Calculated properties

We ran LDA on aluminum-doped Hf₀.₅Zr₀.₅O₂ in the polar Pca2_1 phase, Al on 6.25% of cation sites with compensating V_O on 1.56% of O sites ((111)-oriented film, ε = +1% (biaxial), one Hf₁₅Zr₁₅Al₂O₆₃ special quasirandom structure, monodomain, x1 along the long cell axis, x3 along P referenced to fluorite) (remark: not checked against measurements) and found that its clamped-film piezoelectric coefficient d33,f along the film normal is -0.82 pm/V.
We ran r2SCAN with HSE06 band edges on a substitutional P impurity at the Ba site (P_Ba) in tetragonal BaTiO₃ (space group No. 99) (remark: the perfect host is probably unstable at 0 K; the host's gap is unsure) and found that its (3+/1+) thermodynamic transition level above the valence band edge is 2.01 eV and its (3+/1+) thermodynamic transition level below the conduction band edge is 1.29 eV.
When a Zn atom (bonded to 4 O; 2.80 Å from the defect) at interstitial H (charge -1; as a hydroxyl; nearest metals Ga at 2.3 Å, Zn at 2.5 Å, Zn at 2.8 Å, Zn at 2.9 Å and Zn at 3.0 Å) in amorphous oxide of Ga and Zn in the atomic ratio 1:1 is calculated with r²SCAN (remark: such values missed their lab check; a learned potential made the glass; metals trap two of the electrons, and in HSE06 such forms are almost never as stable as charge +1; includes a lasting rearrangement of the glass), the C_Q(⁶⁷Zn) is 22.1 MHz and the EFG asymmetry parameter η is 0.20.
We ran optB88-vdW//rev-vdW-DF2 on Ti(C6H6)2 adsorbed on N/Ti-terminated TiN(100) (remark: the same calculation in rev-vdW-DF2 missed its lab check on binding energies) and found that its harmonic-oscillator adsorption free energy at 10 Pa, 200 °C is 0.20 eV, its harmonic-oscillator adsorption free energy at 10 Pa, 300 °C is 0.46 eV and its harmonic-oscillator adsorption free energy at 10 Pa, 400 °C is 0.71 eV.
We ran HSE06 on r2SCAN+rVV10 geometries on the polar Pca2₁ phase of ZrO₂ with 3.12 cat.% Sn (σ = 0, Zr₃₁SnO₆₄ SQS (one configuration), homogeneous P reversal through Pbcm, O anions traversing the metal planes) (remark: not checked against measurements) and found that its ferroelectric switching barrier is 164.1 meV per formula unit.
When a single oxygen vacancy near the interface between (100)-oriented orthorhombic Hf₀.₅Zr₀.₅O₂ and the amorphous SiO₂ beneath it (2.1 Å from interface 2 in a-SiO₂, coordinated by 2 Si) is calculated with HSE06 (remark: one site in one model; a metastable level; not converged with the cell's size; this method missed its lab check), the E(+2/+1) − E_v, orthorhombic Hf₀.₅Zr₀.₅O₂ is 2.36 eV, the transition level below conduction band of orthorhombic Hf0.5Zr0.5O2 (+2/+1) is 3.20 eV, the E(+2/+1) − E_V, with E_V of amorphous SiO₂ is 2.87 eV and the thermodynamic transition level (+2/+1), energy below the conduction band minimum of amorphous SiO₂ is 4.61 eV.
When Se on N's site in β-Si3N4 (space group P63/m) (charge -3, on the N site with 3 Si at 1.73 to 1.74 Å, atom: Si with 3 N at 1.93 to 2.00 Å, 1 Se at 2.30 Å and 2 Si at 2.47 Å, 1.2 Å from the defect) is calculated with r2SCAN ΔSCF (remark: such values missed their lab check; the frozen core may make Si's shifts 10 to 20% too large), the ΔE_B(Si 2p) relative to the perfect crystal is -2.68 eV, the initial-state term of ΔE_B(Si 2p) (defective minus perfect crystal) is -1.80 eV and the ΔE_B(Si 2p) due to final-state effects (vs. the pristine host) is -0.88 eV.
When the reaction Mg* + 2 F* + 2 CH4(g) → Mg vacancy + Mg(CH3)2(g) + 2 HF(g) at a top Mg atom (originally bonded to 5 F) on MgF2(110) (1.58 nm² cell) is calculated with ωB97M-V//r2SCAN+rVV10 (remark: r2SCAN+rVV10 missed its lab check on which materials etch), the overall reaction energy, normalized per atom removed is 10.07 eV.
We ran HSE06 + Boltzmann transport with a constant relaxation time on ScCo₂Si₂ (space group No. 139) (cell and coordinates from the r²SCAN meta-GGA) (remark: the same calculation in r2SCAN missed its lab check on Hall coefficients for a constant mean free path; a component's sign depends on the scattering that is assumed) and found that its weak-field ordinary Hall coefficient at 295 K with the magnetic field along the a axis is 4.11 ×10⁻¹⁰ m³/C, its initial slope dρ_H/dB of the ordinary Hall resistivity at 295 K for B ∥ c (negative if electron-like) is 2.39 ×10⁻¹⁰ m³/C and its direction-averaged ordinary low-field Hall coefficient R_H at 295 K (negative for electrons) is 3.54 ×10⁻¹⁰ m³/C.
We ran RPBE on a supported Mo_4 cluster on bare NiAl(110) (most stable configuration found, no reaction with the surface) (remark: the same calculation in r2SCAN+rVV10 missed its lab check) and found that its −E_form per atom of the adsorbed cluster, relative to isolated adatoms (positive = stable) is 1.76 eV, its excess energy per atom relative to the bulk metal is 1.49 eV, its average binding energy per atom of the supported cluster, free-atom reference (positive = bound) is 4.16 eV and its fragmentation energy, N → 2 + 2 atoms, both fragments adsorbed is 2.29 eV.
We ran scalar-relativistic PBE0 on a neutral Re atom interacting with a neutral Pt atom in vacuum (collision: head-on, energy: CM frame, electronic state: lowest found) (remark: not checked against measurements; lacks spin-orbit coupling, which matters here) and found that its closest-approach distance at 1 eV is 1.856 angstrom, its closest-approach distance at 3 eV is 1.792 angstrom, its closest-approach distance at 10 eV is 1.649 angstrom, its closest-approach distance at 30 eV is 1.461 angstrom, its closest-approach distance at 100 eV is 1.225 angstrom and its closest-approach distance at 300 eV is 1.002 angstrom.
When NiP (space group No. 61) (r2SCAN cell and atomic positions, with b > c > a) is calculated with r²SCAN, the G/A (ballistic) across (111) is 0.283 ×10¹⁵ S/m².